DFT results

At the r2SCAN+rVV10 level, (BF3)(PF3) [P212121, No. 19] shows a net magnetic moment μ of 0.0 μB/atom.
At the r2SCAN level, LaZr3N5 [Cmcm, No. 63] shows a net magnetic moment μ of 0.0 μB/atom.
According to r2SCAN+rVV10, LaBi2ScO6 [P4/mmm, No. 123] has a net magnetic moment μ of 0.0 μB/atom.
At the r2SCAN level, Cr6GaGe [Pm-3, No. 200] shows a net magnetic moment μ of 0.0 μB/atom.